Crystal; System; Functional; Remark; Defect formation energy E^f for a mid-gap Fermi level [eV]; Energetically most favorable charge state, Fermi level halfway between VBM and CBM [e]
C-type dysprosia; point defect Cuᵢ, with the pure elements as reservoirs; r2SCAN with HSE06 band edges; "a lower state may be missing; the guest's 4f shell is frozen; not checked against measurements"; 2.18; 1